Calculated properties

substitutional Ta on the Pd site in amorphous Pd80Si20, avg. over sites | PBEsol on r2SCAN geometries (remark: not checked against measurements; a learned potential made the glass; some hops differ from the host atom's; sites were chosen for an easy hop of the host's atom) | solute–vacancy binding energy for an adjacent Pd vacancy (positive = attraction) -0.19 eV